Calculated properties

V₇Rh intermetallic (I4/mmm) by r2SCAN => lattice constant a 4.209 Å, lattice constant c 11.93 Å, density 7.217 g/cm³, mean distance to the nearest neighbour 2.549 Å, shortest distance from V to its first shell of neighbours 2.535 Å, longest distance from V to its first shell of neighbours 3.041 Å